Simulation summary

H2O2 adsorbed on Mo(110), with half a layer of O in threefold hollows (2×1), coverage 0.89 per nm², intact / rev-vdW-DF2 (remark: at best metastable, as a reacted form is lower in r2SCAN+rVV10) / length of the shortest adsorbate-to-surface O-Mo bond 2.30 Å
O3 adsorbed on bare β-Mo2N(001), coverage 0.69 per nm², intact / r2SCAN+rVV10 (remark: the surface is metastable, as it has a lower form; at best metastable, as a reacted form is lower in r2SCAN+rVV10) / length of the shortest adsorbate-to-surface O-Mo bond 2.13 Å / largest change in O-O bond length on adsorption 0.179 Å